Calculated properties

According to r2SCAN meta-GGA, interstitial H in TiAlN2 [I41/amd] (another low site, H next to 1 N, 1.00 Å from the nearest ideal N site) has a shortest H-N distance of 1.05 Å.